Calculated properties

B3 beryllium selenide, (211)-oriented surface, terminated by half a layer of BeSe over BeSe, from the bulk band edges by HSE06 => IP 6.17 eV
Mg2Mo3O8 [P63mc], Al on Mg's site, site 2b at 1/3 2/3 0, in the growth that favours it most by r2SCAN with HSE06 band edges (remark: further charges may be stable) => formation energy (charge +1, Fermi level at VBM) -1.08 eV
Tm6Ni2Ga [Immm, #71], (100)-oriented surface, terminated by Tm over Tm and Tm2Ni2Ga by r²SCAN => mean tensile surface stress (τ11 + τ22)/2 0.0 N/m
MgZn2Se3 [Cc, #9], selenium-on-zinc antisite defect, on the 4a site, fractional coordinates 0.0, 0.42, 0.0 by r2SCAN with HSE06 band edges => number of unpaired electrons in the +2 charge state 0.00, number of unpaired electrons in the +1 charge state 1, number of unpaired electrons in the 0 charge state 0.00, number of unpaired electrons in the -1 charge state 1, number of unpaired electrons in the -2 charge state 0.00
Sc2(SeO3)3 (scandium(III) selenite) [P6_3/m, #176], oxygen monovacancy, most favourable growth environment for this defect, position 12i, (x, y, z) = (0.17, 0.75, 0.58) by r2SCAN with HSE06 band edges (remark: further charges may be stable) => defect formation energy with EF halfway between the VBM and CBM 1.58 eV
SrO2 (strontium dioxide) [C2/c, #15] by r²SCAN => formation enthalpy -2.09 eV/atom; vs measured: SrO2 (I4/mmm): formation enthalpy -640 kJ/mol, or -2.21 eV/atom (298 K)
SrC2-II [C2/c], neutral C vacancy, C-rich by r²SCAN => ΔEf without atomic relaxation 3.43 eV, change in net magnetic moment 2 μ_B
cubic gallium monoarsenide, magnesium-oxygen pair (Mg_{Ga}–O_{As}) by r²SCAN (remark: the host may rearrange around O_As(-1)) => association energy (positive = bound) for (Mg_{Ga}-O_{As})′′ formed from Mg_{Ga}′ + O_{As}′ 0.81 eV
GdHBr2 [P6_3/mmc, #194] by r2SCAN+rVV10 => monolayer thickness t (top to bottom atomic plane) 3.84 angstrom, monolayer strain on release from the crystal 0.0 %, d_interlayer (bulk) 6.99 angstrom, closest atomic contact between neighboring layers 3.86 angstrom
CuB2S4O16 [P-1, #2], (100)-oriented surface, terminated by O over O by r²SCAN => mean tensile surface stress (τ11 + τ22)/2 0.2 N/m
Pb0.745Ca0.255S [Fm-3m, #225], random-alloy phase by r2SCAN+rVV10 => atomic volume 25.5 Å³ per atom
YZnPO [R-3m, #166], yttrium monovacancy by HSE06 => (0/-) acceptor level above the valence band 0.02 eV, (0/-) acceptor level below the conduction band 2.02 eV, (-/2-) double acceptor level above the valence band 0.09 eV, (-/2-) double acceptor level below the conduction band 1.95 eV, (2-/3-) triple acceptor level above the valence band 0.21 eV, (2-/3-) triple acceptor level below the conduction band 1.83 eV
stannite-type copper cobalt tin sulphide, copper diffusing interstitially, ion charge: 1, path: the easiest that leads in all three directions by r2SCAN on a learned potential's paths => 3D migration barrier 0.23 eV
Y4In2O [I4/mmm], (001) surface, ending in Y over In by r²SCAN => surface energy 0.75 J/m^2
wurtzite zinc monoxide [P6_3mc, #186], chlorine-chlorine pair (Cl_{O}–Cl_{O}) by r²SCAN => energy of the lowest-lying structure found with net charge +2 and pair distance 4.56 Å, referenced to the closest pair -0.18 eV
sulvanite Cu3VS4 [P-43m, #215], sulfur interstitial by HSE06 => (+/0) donor level above the valence band 0.09 eV, (+/0) donor level below the conduction band 1.95 eV, (0/-) acceptor level above the valence band 1.25 eV, (0/-) acceptor level below the conduction band 0.79 eV
BaAu2P4 [Fddd, #70], nitrogen on the phosphorus site, at the chemical potential limit most favorable to the defect by r2SCAN with HSE06 band edges => defect formation energy with EF halfway between the VBM and CBM 1.60 eV
CaAu2O4 [I4_1/a, #88], lanthanum on the calcium site by r2SCAN with HSE06 band edges (remark: further charges may be stable) => number of unpaired electrons in the +1 charge state 0.00, number of unpaired electrons in the 0 charge state 1
wurtzite boron nitride, boron interstitial by r2SCAN with HSE06 band edges (remark: further charges may be stable) => number of unpaired electrons in the +3 charge state 0.00, number of unpaired electrons in the +2 charge state 1, number of unpaired electrons in the +1 charge state 0.00, number of unpaired electrons in the 0 charge state 1, number of unpaired electrons in the -1 charge state 0.00, number of unpaired electrons in the -2 charge state 1
VMnAs [P4/nmm], (110) surface, ending in half a plane of V over MnAs by r²SCAN => mean tensile surface stress (τ11 + τ22)/2 1.0 N/m
CaF2 [Fm-3m], Li migration by the interstitial mechanism, fluorite-type, charge +1 by r²SCAN => 3D migration barrier 1.20 eV
beta-gallium sesquioxide [C2/m, #12], carbon-zirconium pair (C_{O}–Zr_{Ga}) by PBE0 => (+/-) transition level above the valence band 3.64 eV
InGa2Te3 [C2/m, #12], arsenic on the tellurium site, crystallographic site 4i, (x, y, z) = (0.16, 0, 0.69) by r2SCAN+rVV10 with HSE06 band edges => (0/-) acceptor level above the valence band 0.09 eV, (0/-) acceptor level below the conduction band 1.53 eV
AlTi4N3 [P6_3/mmc, #194], dilute oxygen on the nitrogen site by r²SCAN (remark: with a chemical potential of -3.5 eV for the replaced atom) => ΔH_sol (elemental solute reference) -5.07 eV